PW91 predicts that AuCu2Bi3 (space group P-3m1) has a DOS within ~0.4 eV of EF of 0.459 states/eV per atom.
RPBE predicts that ZrTa2MoSi8 (space group C222) has a DOS within ~0.4 eV of EF of 0.369 states/eV per atom.
GGA-PBEsol predicts that Cr3SiO8 (space group Pmmm) (+0.8% uniaxial strain along [001]) has a DOS within ~0.4 eV of EF of 0.329 states/eV per atom, a degree of spin polarisation around EF of 98.16 % and a max. atomic spin moment ms of 2.110 μB.
GGA-PBEsol gives Li4GaBSb2 (space group R-3m) (at 1.5 GPa) a DOS within ~0.4 eV of EF of 0.217 states/eV per atom.
WC predicts that TaSiCSn (space group P3m1) (at 5 GPa) has a DOS within ~0.4 eV of EF of 0.691 states/eV per atom.
WC predicts that Ba2YCu3O8 (space group P4/mmm) (-1% biaxial strain in the (001) plane) has a DOS within ~0.4 eV of EF of 0.484 states/eV per atom.
LDA predicts that Hf3Si4C3Ge4 (space group R3m) has a DOS within ~0.4 eV of EF of 0.425 states/eV per atom.
vdW-DF-C09 gives CoNi3Si8 (space group C2/m) (-2% biaxial strain in the (100) plane) a DOS within ~0.4 eV of EF of 0.200 states/eV per atom, a strain energy of 10.56 meV atom⁻¹ and a mean in-plane stress (negative in compression) of -6.743 GPa.
WC predicts that Fe13Ge3 (space group Pm-3m) has a DOS within ~0.4 eV of EF of 0.869 states/eV per atom, a degree of spin polarisation around EF of -12.38 % and a max. atomic spin moment ms of 2.482 μB.
GGA-PBEsol predicts that Ga6SbBi5 (space group Pmm2) has a DOS within ~0.4 eV of EF of 0.097 states/eV per atom.
r²SCAN predicts that WMoS3O (space group P1) (remark: doubtful: the cells may differ in a second way, such as a distortion that only some of them made, so their differences needn't come from the stated change) has a DOS within ~0.4 eV of EF of 0.304 states/eV per atom and a relative energy vs. Amm2 ordering of -84.10 meV atom⁻¹.
GGA-PBE predicts that Hf2ZrNbO8 (space group R3m) (remark: doubtful) has a DOS within ~0.4 eV of EF of 0.330 states/eV per atom.